PBE0-D3(BJ)//ωB97X-D3(BJ) run on gaseous CCl2BrI, name: bromodichloroiodomethane (remark: the ion is at best metastable) finished: adiabatic IE = 9.39 eV